cubic C (Fd-3m), substitutional Be atom adjacent to a substitutional Al atom, charge 0, spin 1/2, about Cs symmetry, nucleus: C with 4 C at 1.50 to 1.55 Å, 1.5 Å from the atom with the most spin by HSE06 -> principal ¹³C hyperfine value (smallest in size) -10.3 MHz, principal ¹³C hyperfine value (middle in size) -14.0 MHz, principal ¹³C hyperfine value (largest in size) -15.2 MHz, core-polarization part of the isotropic ¹³C hyperfine coupling 0.32 MHz
beta-SiC, vanadium-on-Si substitution, 3C polytype, charge -1, spin 1, about Td symmetry, nucleus: C with 3 Si at 1.85 Å and 1 V at 2.02 Å, 2.02 Å from the atom with the most spin, mean of 4 alike by HSE06 -> principal ¹³C hyperfine value (smallest in size) -12.4 MHz, principal ¹³C hyperfine value (middle in size) -14.0 MHz, principal ¹³C hyperfine value (largest in size) -14.0 MHz, core-polarization part of the isotropic ¹³C hyperfine coupling 1.95 MHz